Compound & System & Method & Remark & Impurity segregation energy with respect to the substitutional position in bulk Ir (negative = attractive) [eV] \\
\hline
Mn at the Σ5 symmetric tilt grain boundary on the (310) plane with [001] tilt axis in fcc Ir & Ir-site substitution at the loosest site, GB area per solute 0.94 nm² & r2SCAN meta-GGA & this method missed its lab check & -0.23 \\